ωB97M-V without VV10//ωB97X-D3(BJ) run on gaseous Ga(O2CH), name: (formato)gallium (remark: not checked against measurements) finished: mean electronic polarisability at zero frequency = 7.42 Å³
r²SCAN run on N dopant at the O site of amorphous In-Zn-O with cation ratio In:Zn = 1:3, charge 0, with N bonded to Zn at 1.95 Å, Zn at 1.97 Å, Zn at 2.01 Å, In at 2.07 Å (remark: a learned potential made the glass) finished: Bader charge of that N = -1.26 e
BEEF-vdW on rescaled rev-vdW-DF2 geometries run on Hf_Si in CoSi(100) (Co/Si-terminated, site depth 3.0 Å) (remark: the same calculation in rev-vdW-DF2 missed its lab check on pure metals; the clean slab may be magnetic) finished: E_sub (Hf replacing Si, solid Hf and Si as references) = 0.97 eV
ωB97M-V/SMD//B3LYP-D4 with no outer waters and a literature proton hydration energy run on the aqueous equilibrium [BF(OH)2] + H2O ⇌ [BF(OH)3]⁻ + H⁺ (remark: this method missed its lab check; the method's mean absolute error on like measurements is 4.1 log units) finished: negative base-10 logarithm of the acid dissociation constant at 25 °C = 4.8, standard reaction free energy ΔG° at 25 °C = 27.2 kJ mol⁻¹